DFT results

## MnNi in R-3m, on the lattice of RuNi
revTPSS results
magnetization M: 1.99 μ_B/atom